First-principles data

V_O–N complex near the a-Al2O3/a-InGa3Zn2O8 interface, a-Al2O3 side of interface 1, d = 0.7 Å; hybrid DFT (HSE06) (remark: one site in one model); M_tot (spin) for charge state +4: 1 μ_B; d(N–O), shortest bond of the N atom, q = +4: 1.291 Å; IAO charge of the N atom, charge state +4: 0.15 e; largest Hirshfeld-projected spin on any one atom, an N atom, charge state +4: 0.58 μ_B
an N dangling bond (backed by three Ga) with added F near the interface of HfO2 on GaN(0001), 1.2 Å into the GaN from interface 2, the N face, (000-1), of GaN against HfO2; hybrid DFT (HSE06) (remark: one site in one model; the passivant doesn't stay bonded at the defect; the defect moves or rebonds away from this site); M_tot (spin) for charge state -1: 1 μ_B; d(F–Hf), shortest bond of the F atom, q = -1: 2.071 Å; IAO charge of the F atom, charge state -1: -0.46 e; largest Hirshfeld-projected spin on any one atom, an N atom, charge state -1: 0.74 μ_B